formula	space group	system	theory	remark	result
magnesium aluminium oxide spinel	No. 227	P_Mg	DD-RSH-CAM	-	distance between P and its nearest neighbor O in the +3 charge state 1.55 Å; P off-site displacement, q = +3 0.01 Å; distance between P and its nearest neighbor O in the +1 charge state 1.62 Å; P off-site displacement, q = +1 1.03 Å; distance between P and its nearest neighbor O in the -1 charge state 1.96 Å; P off-site displacement, q = -1 0.61 Å
alpha-TeO2	P41212	P on O's site	DFT-HSE06	this charge state isn't settled	distance between P and its nearest neighbor O in the +3 charge state 1.51 Å; P off-site displacement, q = +3 1.93 Å; distance between P and its nearest neighbor O in the +1 charge state 1.51 Å; P off-site displacement, q = +1 1.83 Å